First-principles data

Formula & Space group & System & Functional & Remark & Result \\
\hline
platinum monoboride & P6$_{3}$/mmc, #194 & - & hybrid DFT (HSE06) & - & DOS within ~0.2 eV of E$_{F}$ 0.276 states/eV per atom; mean Fermi velocity ⟨v$_{F}$⟩ 8.200 10⁵ m/s \\
AgTaSe3 & Cmcm & on the lattice of AgTaS3 & BEEF-vdW & - & DOS within ~0.2 eV of E$_{F}$ 0.103 states/eV per atom \\
AgCl$_{7}$CsRb & I$\bar{4}$m2, #119 & - & DFT-PBEsol & doubtful & orientationally averaged electronic relative permittivity ε$_{r}$,∞ 6.102; direction-averaged n(0) 2.470 \\
BiLiSr & P$\bar{6}$m2, #187 & - & DFT (r2SCAN) & - & frequency of the lowest Γ-point optical mode (negative values denote imaginary frequencies) 76.29 cm^-1 \\
Ge$_{3}$Se$_{4}$Sn & Cm, #8 & - & DFT (LDA) & - & ΔH$_{mix}$ relative to GeSe (I4/m) and SnSe (I4/m) 3.480 meV per atom; isotropic shear modulus μ (Hill approximation) 7.90 GPa; Hill Young's modulus E$_{H}$ 21.16 GPa; Γ-point frequency of the computational cell's topmost phonon branch 241.4 cm^-1; ν$_{H}$ 0.339 \\
CuPd$_{2}$Sc$_{3}$ & P4/mmm, #123 & - & PET-OMat-S (machine-learned potential) & - & frequency of the lowest Γ-point optical mode (negative values denote imaginary frequencies) 78.36 cm^-1 \\
Cd$_{3}$Se$_{3}$TeZn & Cm, #8 & +0.75% uniaxial strain along [100] & Stillinger-Weber (force field) & without LO-TO splitting & top zone-centre optical mode 297 cm^-1 \\
RbLiZnSe2 & I-4m2 & - & PET-OMAD-S+D3(BJ) (machine-learned potential) & without LO-TO splitting & top zone-centre optical mode 401 cm^-1 \\
AlO$_{3}$Pb & P$\bar{3}$1m, #162 & +0.5% uniaxial strain along [11-20] & hybrid DFT (HSE06) & - & average volume per atom 14.7 Å^3/atom \\
Br$_{2}$Cl$_{2}$KNa$_{2}$Tl & P2/m, #10 & - & SCAN & doubtful: it includes the strain energy of another functional's geometry & enthalpy of formation -1.77 eV/atom \\
CoInSn$_{4}$ & P4/mmm, #123 & - & rMS-RPBEl & - & enthalpy of formation 0.03 eV/atom \\
Au$_{2}$CuIn & P4/mmm, #123 & - & PET-OMat-S (machine-learned potential) & without LO-TO splitting & top zone-centre optical mode 147 cm^-1 \\
As$_{3}$HfY$_{2}$ & P$\bar{3}$m1, #164 & - & BEEF-vdW & - & DOS within ~0.2 eV of E$_{F}$ 0.289 states/eV per atom; polarization-averaged intraband plasma energy 3.759 eV; Drude ħω_p (ab-plane component) 4.127 eV; free-carrier plasma energy in the c direction 2.883 eV; (ρλ)_avg over directions 24.17 10⁻¹⁶ Ω m²; (ρλ)_ab 20.03 10⁻¹⁶ Ω m² \\
Ca$_{2}$O$_{5}$W & C2/c, #15 & - & DFT (r2SCAN) & - & average volume per atom 13.1 Å^3/atom \\
Br$_{2}$HLa & P6$_{3}$/mmc, #194 & - & G0W0+BSE & doubtful & E$_{b}$^exc of the direct-exciton ground state 0.697 eV; lowest bright exciton energy 5.301 eV; 589 nm refractive index with excitonic contributions included 2.067 \\
AlGaNa$_{2}$S$_{4}$ & I$\bar{4}$, #82 & - & r2SCAN+rVV10 & - & computed band gap E$_{g}$ 3.78 eV \\
KTiF$_2$BrCl & I4/mmm, No. 139 & - & DFT (r2SCAN) & - & average volume per atom 22.0 Å^3/atom \\
InLaTe$_{2}$ & R3m, #160 & - & vdW-DF2 & - & average volume per atom 42.8 Å^3/atom \\
CSnZr$_{2}$ & R$\bar{3}$m, #166 & - & DFT (r2SCAN) & - & DOS within ~0.2 eV of E$_{F}$ 0.474 states/eV per atom; mean Fermi velocity ⟨v$_{F}$⟩ 5.345 10⁵ m/s; polarization-averaged intraband plasma energy 4.997 eV; Drude ħω_p (ab-plane component) 5.670 eV; free-carrier plasma energy in the c direction 3.257 eV; (ρλ)_avg over directions 12.63 10⁻¹⁶ Ω m² \\
MgTi$_{2}$Zr & P4mm, #99 & - & DFT (r2SCAN) & - & DOS within ~0.2 eV of E$_{F}$ 0.787 states/eV per atom; polarization-averaged intraband plasma energy 2.672 eV; Drude ħω_p (ab-plane component) 2.775 eV; free-carrier plasma energy in the c direction 2.455 eV; (ρλ)_avg over directions 20.70 10⁻¹⁶ Ω m²; (ρλ)_ab 19.03 10⁻¹⁶ Ω m² \\
MoN$_{2}$Zn & P6$_{3}$/mmc, #194 & - & LAK & - & m$_{e}$* 0.53 mₑ \\
half-Heusler GePtTi & F$\bar{4}$3m, #216 & - & DFT (r2SCAN) & - & average volume per atom 17.5 Å^3/atom \\
B$_{2}$Ga$_{2}$P$_{5}$Sb & R3m, #160 & at 1.5 GPa & hybrid DFT (HSE06) & - & computed band gap E$_{g}$ 0.00 eV \\
CuPt-ordered AlInP$_{2}$ & - & -2% biaxial strain in the (0001) plane & PET-OMat-S+D3(BJ) (machine-learned potential) & - & average volume per atom 22.1 Å^3/atom \\